At the r²SCAN+rVV10 level, the band of the bend of OH bonded to Hf and Si (one mode per cell) at the reacting site before the step O-HfCl3* + H2 → O-HfHCl2* + HCl (earlier: HfCl4 binds at O-H and loses Cl as HCl) on α-cristobalite SiO2(101) with 4.9 single silanols per nm² (1.6 nm² cell) (remark: not checked against measurements) shows an infrared intensity (per cell, field normal to the surface) of 120 km/mol.